[DD-PBE0 on HSE06 geometries] monoclinic ZrO2 in P21/c, Mg on Zr's site next to Ta on Zr's site, charge -2, spin 1/2, about C1 symmetry, nucleus: Zr with 7 O at 1.98 to 2.37 Å, 3.87 Å from the atom with the most spin (remark: hardly checked against measurements for such a metal; the isotropic part lacks core polarization): b(⁹¹Zr) (axial hf coupling, A∥ = a + 2b) = 1.24 MHz